DFT results

Crystal  Symmetry  Theory  Remark  Formation energy per atom [eV atom⁻¹]
ordered In₀.₅Ga₂.₅BAs₄  R3m  MS-PBEl  doubtful: it includes the strain energy of another functional's geometry  -0.1
PbSc₂S₄  R-3m  r2SCAN+rVV10  -  -1.8